Calculated properties

Compound  Symmetry  Case  Functional  Remark  E − E(P-4m2 ordering) [meV per atom]
Al2 As1 Sb1  P-4m2  P222 order  DFT (LDA)  doubtful: it includes the strain energy of another functional's geometry  0.002
Mg2SSe  R3m  -  DFT (r2SCAN)  -  2.466
HfZr3O8  I-42m  -  MACE-MPA-0 (machine-learned potential)  -  -0.805
Al1 Ga1 Sb2  R3m  -  PET-OMat-S (machine-learned potential)  -  -0.728